Computed values

[transition-state theory on HSE06-D3(BJ)//r2SCAN+rVV10] amorphous HfO2 with 6.7 OH per nm², HfCl4 adsorbed on a full inhibitor layer of p-toluidine (bound by toluidine + OH* → C7H8N* + H2O; 4.2 per nm²), 1.19 nm² cell (remark: not checked against measurements; one patch of a glass that a learned potential made; with estimated vibrations): log10 of the rate constant of molecular desorption in s⁻¹ (150 °C) = 11.9, log10 of the rate constant of molecular desorption in s⁻¹ (250 °C) = 12.8
[transition-state theory on optB88-vdW//r2SCAN+rVV10] clean TiN(100), reaction [C8H18O3P]* + Mo(CO)6 → [C8H18O3P]Mo(CO)5* + CO at a full inhibitor layer of octylphosphonic acid (bound by OctPO3H2 → PC8H18O3* + ½ H2; 5.0 per nm²), lateral cell area 1.78 nm², under 10 Pa of gas (remark: not checked against measurements; from a constrained structure, not a true saddle; the final products' energy is unknown; with estimated vibrations): log10 of the net rate per site in s⁻¹, ignoring competing reactions (150 °C) = -42.5, log10 of the net rate per site in s⁻¹, ignoring competing reactions (250 °C) = -34.8, log10 of the net rate per site in s⁻¹, ignoring competing reactions (350 °C) = -29.5